Simulation summary

In4SSe5 [C2/m, no. 12]
functional: PET-MAD-S 1.6 (machine-learned potential)
ΔEf: -0.6 eV/atom